DFT results

LAK on r2SCAN geometries gives a Zn atom (bonded to 5 O; 3.90 Å from the defect) at an O vacancy (charge 0; the missing O was bonded to 1 In, 1 Ga and 1 Zn; nearest metals Zn at 1.6 Å, Ga at 1.9 Å, In at 1.9 Å, Ga at 2.6 Å and Ga at 3.0 Å) in amorphous-phase InGaZnO4 (remark: such values missed their lab check; a learned potential made the glass) a C_Q(⁶⁷Zn) of -33.1 MHz.